Calculated properties

1. Si (Fd-3m), ordered alloy with B on 1 of 8 Si sites, neutral Si7B cell of symmetry P-43m: RPBE mean lattice constant a (of the host's cell) 5.291 Å
2. AlN (aluminium nitride) (P6<sub>3</sub>mc, No. 186), ordered alloy with Ga substituting for 1 of 6 Al atoms, wurtzite structure, neutral Al5GaN6 cell of symmetry P31m: RPBE mean lattice constant a (of the host's cell) 3.160 Å, mean lattice constant c (of the host's cell) 5.091 Å